Crystal & Symmetry & Theory & Cell volume per atom [Å³/atom] \\
\hline
CoMn$_{2}$Sb & F$\bar{4}$3m, no. 216 & PBEsol & 12.8 \\
Mo$_{2}$WNbS$_{8}$ & Cm, no. 8 & PBE+D3(BJ) & 17.3 \\